First-principles data

RPBE gives a lone Pt atom adsorbed on Ru(0001) with both in-plane lattice constants expanded by 3% (remark: the same calculation in r2SCAN+rVV10 missed its lab check on metal adatoms) an energy of adsorption from the free atom (negative for stable adsorption) of -4.845 eV.